{"compound": "orthorhombic NaInSn2", "space_group": "P212121", "method": "DFT-HSE06", "theoretical band gap [eV]": 0.50}